Calculated properties

According to G0W0@ωB97X-D3(BJ)//ωB97X-D3(BJ), gaseous CuCl(C2Me2) (name: (2-butyne)chlorocopper) (remark: not checked against measurements) has an electron binding energy of occupied level 13, numbered downward from the highest with degenerate levels taken together of 16.2 eV, an electron binding energy of occupied level 14, numbered downward from the highest with degenerate levels taken together of 17.4 eV, an electron binding energy of occupied level 15, numbered downward from the highest with degenerate levels taken together of 22.7 eV, an electron binding energy of occupied level 16, numbered downward from the highest with degenerate levels taken together of 23.3 eV, an electron binding energy of occupied level 17, numbered downward from the highest with degenerate levels taken together of 25.0 eV and an electron binding energy of occupied level 18, numbered downward from the highest with degenerate levels taken together of 26.5 eV.

At the r2SCAN meta-GGA level, O interstitial in 3:1:1 (In:Ga:Zn) amorphous In-Ga-Zn oxide (charge -2, as an oxide ion, with O bonded to Ga at 1.96 Å, Zn at 2.23 Å, In at 2.23 Å, In at 2.23 Å) (remark: a learned potential made the glass) shows a highest harmonic vibrational frequency of the defect atoms (host fixed) of 475 cm⁻¹ and a Bader charge of that O of -1.30 e.

At the HSE06 hybrid DFT level, near-interface oxygen vacancy in a-HfO2/a-Al2O3 (layer: amorphous HfO2, distance from interface 1: 5.5 Å, bonded atoms: 3 Hf) (remark: one site in one model; not converged with the cell's size; a lower structure may be missing; this method missed its lab check) shows a U_eff (q = +1) of -0.50 eV.

At the rev-vdW-DF2 level, Al(N(CH3)2)2(acac) adsorbed on Al/Cu-terminated η2-CuAl(001) (axes b < c < a) (acac: acetylacetonate) (remark: this method missed its lab check on binding energies) shows a harmonic Gibbs free energy of adsorption at 10 Pa and 200 °C of -1.42 eV, a harmonic Gibbs free energy of adsorption at 10 Pa and 300 °C of -1.06 eV and a harmonic Gibbs free energy of adsorption at 10 Pa and 400 °C of -0.70 eV.

At the HSE06-D3(BJ)//r2SCAN+rVV10 level, the reaction Hf(acac)* + F* + Hacac(g) → Hf(acac)2* + HF(g) at a top Hf atom (originally bonded to 6 F; already out on the surface, 6.3 Å from its lattice site) on fluorinated (-111) facet of m-HfO2 carrying 18.3 F per square nanometre (reconstructed surface, 1.31 nm² cell) (remark: not checked against measurements; the surface has many rebuilt forms, and lower ones may exist; the surface is metastable, as it has a lower form) shows a reaction energy of the ligand uptake step of -0.82 eV.

At the transition-state theory on r2SCAN+rVV10 level, one H2O molecule in amorphous MgSiO3 network (remark: not checked against measurements; a learned potential made the glass; for the intact gas, which may also react with the glass; uncertain by an order of magnitude or more; a real film may be far more permeable; in some cells a lower path may be missing, or one of the path's saddles is unconfirmed, so the barrier may be too low, or the gas reacts beyond the saddle, or the top is approximate, as no saddle converged) shows a log10 permeability in mol/(m s Pa) at 200 °C (dilute-gas limit, median of 5 cells) of -29.6, a log10 permeability in mol/(m s Pa) at 400 °C (dilute-gas limit, median of 5 cells) of -25.5 and a log10 permeability in mol/(m s Pa) at 900 °C (dilute-gas limit, median of 5 cells) of -21.2.

At the BEEF-vdW on rev-vdW-DF2 geometries level, an ordered monolayer of the phosphonic acid C6H7O3P (R-PO(OH)2 → RPO3H* + ½ H2, R = phenyl) on clean Ta-terminated θ-TaN(0001) (remark: not checked against measurements; the uncoated surface has a lower, rebuilt form; a small difference, which magnifies errors; at one density or more, a packing with broken molecules is lower, so the layer may not last; at one density or more, not every molecule is bonded to the surface; at one density or more, a ring has leant over, and binds through its carbons; at one density or more, a proton has passed between the heads, so the equation gives their average form) shows an incremental reaction energy per added molecule (3.84 → 4.48 nm⁻², negative if exothermic) of -2.8 eV.

According to r2SCAN meta-GGA, the (210) face of Ir (iridium) (space group Fm-3m) (15.5 Å slab, with a stepped cut in a cell of 4.71 × 7.19 Å at 77°, for the outermost Ir atom) has a net Bader charge of -0.09 e and a closest Ir–Ir separation of 2.554 Å.

According to B2GP-PLYP-D3(BJ)//ωB97X-D3(BJ), gaseous CoCp(NMe3) (name: (cyclopentadienyl)(trimethylamine)cobalt) (remark: not checked against measurements; the ion is at best metastable; a dipole-bound anion wouldn't show in this basis) has an adiabatic electron affinity (AEA) with the anion as a loose complex of fragments of -0.63 eV.

At the ωB97M-V//ωB97X-D3(BJ) level, the gas-phase dissociation SbMe2(tBu)⁺ → SbMe2⁺ + tBu (remark: not checked against measurements) shows a reaction energy for dissociation at 0 K of 2.07 eV.

According to harmonic transition-state theory on RPBE//rev-vdW-DF2, the Al(dmap)I2* → AlI2* + dmap* step on the aluminum-terminated NiAl(100) surface (dmap: 1-dimethylamino-2-propoxide) (remark: an adsorbate has partly split; close to its periodic image, so may depend on the cell's size) has a base-10 logarithm of the per-site reverse rate constant in s⁻¹ at 300 °C and unit coverages of 7.7.

According to ωB97X-D3(BJ), the gas-phase addition Mo((CH3)3CN)2Cl2 + BH3 → MoH(BH2NC(CH3)3)((CH3)3CN)Cl2 (remark: a species has a lower, rearranged form) has a charge on the molybdenum centre in the product by Hirshfeld partitioning of 0.68 e and a charge on the boron centre in the product by Hirshfeld partitioning of 0.12 e.

According to TASK, a Ga dangling bond with three N back-bonds where Ge replaces the Ga, near the SiO2/Al0.25Ga0.75N interface on the polar faces (0.5 Å deep in Al0.25Ga0.75N, measured from interface 1, its cation face (0001) adjoining SiO2) (remark: one site in one model; one charge is only metastable; the carrier is trapped on other atoms nearby; the same calculation in HSE06 missed its lab check) has an E_t − E_v (-1/-2), Al0.25Ga0.75N of 3.89 eV.

At the r2SCAN meta-GGA level, a Zn atom (bonded to 4 O; 3.35 Å from the defect) at interstitial H (charge +1; as a hydroxyl; nearest metals In at 2.5 Å, Zn at 2.5 Å, Zn at 2.5 Å, Ga at 2.8 Å and Zn at 3.1 Å) in amorphous form of InGaZnO4 (remark: such values missed their lab check; a learned potential made the glass) shows an electric quadrupole interaction constant C_Q(⁶⁷Zn) of -29.5 MHz and an asymmetry parameter of the nuclear quadrupole interaction of 0.47.

According to PBEsol on HSE06 geometries, scandium replacing gallium complexed with a gallium vacancy defect in GaN (gallium nitride) (charge -2, spin 1/2, about C1 symmetry, nucleus: Ga with 4 N at 1.92 to 1.96 Å, 1.92 Å from the atom with the most spin, the higher in isotropic coupling's size of 2 such) has a nuclear quadrupole coupling constant (NQCC) of gallium-69 of 13.5 MHz and a N↑ − N↓ in the atom's Voronoi cell of -0.001 electrons.

At the ωB97M-V//r2SCAN+rVV10 level, W(NtBu)2(NMe2)2 adsorbed on bare Si0.5Ge0.5(100), with buckled dimers (p(2×2)) (coverage 0.41 per nm², intact) (remark: the same calculation in r2SCAN+rVV10 missed its lab check; partly dissociated, with a bond stretched by over 18%; one random arrangement of the alloy) shows an adsorbate binding energy E_b (more negative = stronger binding) of -3.50 eV.

According to G0W0@ωB97X-D3(BJ)//ωB97X-D3(BJ), gaseous Zr(OEt)2 (name: diethoxozirconium) (remark: not checked against measurements; a ground state's spin is unsure; spin-contaminated) has an electron binding energy of occupied level 7, numbered downward from the highest with degenerate levels taken together of 15.5 eV, an electron binding energy of occupied level 8, numbered downward from the highest with degenerate levels taken together of 16.1 eV, an electron binding energy of occupied level 9, numbered downward from the highest with degenerate levels taken together of 16.2 eV, an electron binding energy of occupied level 10, numbered downward from the highest with degenerate levels taken together of 20.2 eV, an electron binding energy of occupied level 11, numbered downward from the highest with degenerate levels taken together of 20.4 eV and an electron binding energy of occupied level 12, numbered downward from the highest with degenerate levels taken together of 23.9 eV.

At the r2SCAN meta-GGA level, NiAl3 (nickel trialuminide) (space group Pnma) (cementite-type structure, axes c < a < b, in shear on (010) along [001], other stresses relaxed) (remark: not checked against measurements) shows a γ_eng at τ_peak of 15.8 %.

According to r2SCAN meta-GGA, Be on Si's site at the 90° Shockley partial in Si (silicon) (space group Fd-3m) (Burgers vector 1/6⟨112⟩, line along ⟨110⟩, glide plane (111), core structure: glide set, with the single-period reconstruction, one defect per 15.4 Å of line) (remark: this method missed its lab check; the clean core has a lower form, which was corrected for) has a segregation energy to the dislocation with E_F at VBM + 0.08 eV, sign chosen so that positive means attraction of 1.10 eV and a segregation energy to the dislocation with E_F at VBM + 0.59 eV, sign chosen so that positive means attraction of 0.46 eV.

According to PBEsol ΔSCF on r2SCAN+rVV10 geometries, an N atom (in NH2; bonded to 2 H, and to 2 Cu of the surface; one of 2 alike) of the adsorbed product of the step N2H4 → NH2* + NH2* (N2H4 dissociates at its N-N bond) on bare Cu(111) (coverage 1.14 per nm²) (remark: not checked against measurements; the product may have lower forms) has a N 1s binding energy shift with respect to N bound to 2 H and another N in gaseous N2H4 (adsorbate-free surface's work function added) of -3.39 eV.

At the LAK on r2SCAN geometries level, an O atom (bonded to 2 Ga and 2 Zn; 3.77 Å from the defect) at interstitial H (charge +1; as a hydroxyl; nearest metals Ga at 2.3 Å, Ga at 2.6 Å, Ga at 2.7 Å, Ga at 3.1 Å and Ga at 3.3 Å) in amorphous Ga-Zn oxide (Ga:Zn = 2:1) (remark: such values missed their lab check; a learned potential made the glass; includes a lasting rearrangement of the glass) shows a ¹⁷O quadrupolar coupling constant C_Q of 3.46 MHz.

According to HSE06 ΔSCF on r2SCAN geometries, gallium replacing silicon complexed with phosphorus replacing silicon in 4H-silicon carbide (space group P63mc) (4H polytype, charge 0, on the Si site with 4 C at 1.89 to 1.90 Å and the Si site with 4 C at 1.88 to 1.89 Å, atom: Ga with 4 C at 1.99 to 2.03 Å, part of the defect) (remark: such values missed their lab check, which had only other elements) has a Ga 2p binding energy minus that of gallium substituting for silicon in charge state -1 of 0.48 eV.

At the optB88-vdW//rev-vdW-DF2 level, HI adsorbed on Ru(0001) precovered with 2.9 tmm per nm² (1.02 nm² cell, tmm: trimethylenemethane) (remark: the same calculation in rev-vdW-DF2 missed its lab check on clean surfaces; an adsorbed state may be short-lived; it binds differently on the clean surface) shows a change in adsorption energy relative to the clean surface (positive = weaker binding) of 0.51 eV.

At the HSE06-D3(BJ)//r2SCAN+rVV10 level, the ligand transfer F* + CF3COOH → CF3COO* + HF, which hands CF3COO to a top La atom (originally bonded to 9 F) on LaF3(0001) (simulation cell with a 1.33 nm² cross-section parallel to the surface) (remark: not checked against measurements) shows an adsorption energy of the unreacted molecule (negative = exothermic) of -1.01 eV, an E_rxn, isolated reactants to isolated products of -0.25 eV, a final-state energy before desorption, relative to the separated reactants of -0.88 eV and a desorption energy of the volatile product of 0.63 eV.

At the r2SCAN+rVV10 level, a 5-atom Bi cluster on bare CoSi2(111), ending in a Si-Co-Si trilayer (lowest flat-lying form) shows a smallest Bi-Bi separation within the cluster of 3.13 Å, a closest contact with a surface Co atom of 2.67 Å, a total Bader charge of the cluster of 0.84 e, a Hirshfeld net spin population N↑ − N↓ of the cluster of 0.0 μB and a cluster–substrate binding energy excluding the relaxation of the detached cluster (positive = bound) of 11.29 eV.

At the HSE06 hybrid DFT level, osmium replacing germanium in rutile germanium dioxide (charge +1, spin 3/2, about D2h symmetry, nucleus: O with 2 Ge at 1.89 Å and 1 Os at 1.94 Å, 1.94 Å from the atom with the most spin, mean of 2 alike) (remark: the ground state is unsure) shows an oxygen-17 hyperfine interaction tensor eigenvalue closest to zero of 1.74 MHz, an intermediate-magnitude principal value of the ¹⁷O hyperfine tensor of 4.90 MHz, an oxygen-17 hyperfine interaction tensor eigenvalue farthest from zero of -8.39 MHz and a core spin-polarisation contribution to A_iso(¹⁷O) of 3.62 MHz.

At the HSE06-D3(BJ)//r2SCAN+rVV10 level, the etch step (*O)TiF3 + H2O(g) → *OH + TiF3(OH)(g) (H2O breaking the last Ti-O back bond; once the site has reacted with 2 HF; Ti in place of the reacting Si atom; the site also has a dative bond to *OH) on hydroxylated (101) face of α-cristobalite (SiO2) bearing 4.9 Q³ silanols per nm² (computational cell spanning 1.63 nm² in the surface plane) (remark: r2SCAN+rVV10 missed its lab check on barriers; a higher saddle may lie on the way; the saddle covers only a later part of the step; the saddle covers only part of the step) shows an activation energy E_a of the reverse reaction from an intermediate of 0.86 eV.

According to r2SCAN meta-GGA, a Zn atom (bonded to 4 O; 3.23 Å from the defect) at an O vacancy (charge 0; the missing O was bonded to 3 In and 1 Zn; nearest metals Zn at 1.6 Å, In at 2.1 Å, In at 2.3 Å, In at 2.8 Å and In at 2.9 Å) in amorphous indium gallium zinc oxide with an atomic ratio of In:Ga:Zn = 5:1:6 (remark: not checked against measurements; a learned potential made the glass; with the core hole its sign may differ) has an initial-state Zn 1s core-level binding energy shift relative to the Zn average in the defect-free film of 0.17 eV and an initial-state contribution to the Zn 1s binding energy shift, referenced to the same atom with no defect present of 0.10 eV.

According to r2SCAN+rVV10//rev-vdW-DF2, N2H4* → 2 NH2* on (CH3)3CN-precovered Mo(321) (3.0 (CH3)3CN/nm²) (1.67 nm² of surface per periodic cell) (remark: the same calculation in rev-vdW-DF2 missed its lab check on clean surfaces' barriers; the layer has a lower arrangement that the search missed; the layer rearranges into a higher form than its reference, and a lower one may exist; the search may have missed a lower arrangement of the layer) has a transition-state energy relative to the adsorbed reactant of 0.29 eV and an activation barrier for the back reaction starting from separately adsorbed products of 3.91 eV.

At the ωB97M-V/SMD//B3LYP-D4 level, the oxidation of Si(OH)3-H at the Si-H bond by aqueous H2O2 in the presence of NH3 (microsolvated by 3 additional waters, 1 M etchant with its components preassociated, oxidation via a stepwise route) (remark: this method missed its lab check; probably too high, as this functional overestimates saddles with a long O-O bond) shows a Gibbs free energy of TS2 (H–O formation, Si–H and O–O cleavage, H transfer) relative to the separated reactants at 25 °C of 85.9 kJ/mol.

At the DFT (PBEsol) level, diffusion of nickel-site palladium via nickel vacancies in Ni (nickel) (path: the lowest for long-range travel) (remark: a rival form or path lies close; the same calculation in RPBE missed its lab check) shows a migration volume (positive if pressure raises the barrier) of 1.1 Å^3, a strain derivative of the migration barrier for biaxial strain in the (111) plane (tensile positive), minimum over orientations of -54 meV/%, a dE_m/dε for in-plane biaxial strain, (111) plane (ε > 0 in tension, max. over orientations) of 11 meV/%, a smallest signed change in migration barrier per unit tensile strain over all orientations, uniaxial stress along [100] of -90 meV/% and a max. dE_m/dε over orientations (uniaxial stress ∥ [100], tensile ε > 0) of 39 meV/%.

At the collision-limit rate theory on r2SCAN-D4//ωB97X-D3(BJ) level, the gas-phase ligand exchange HfF4 + GeH4 → HfHF3 + GeH3F (remark: not checked against measurements; no saddle was found, and the real rate may be far lower) shows a log10 of the upper-bound bimolecular rate constant in cm³/(molecule·s) at 100 °C (high-pressure limit) of -31.7, a log10 of the upper-bound bimolecular rate constant in cm³/(molecule·s) at 200 °C (high-pressure limit) of -26.7, a log10 of the upper-bound bimolecular rate constant in cm³/(molecule·s) at 300 °C (high-pressure limit) of -23.4 and a log10 of the upper-bound bimolecular rate constant in cm³/(molecule·s) at 400 °C (high-pressure limit) of -21.1.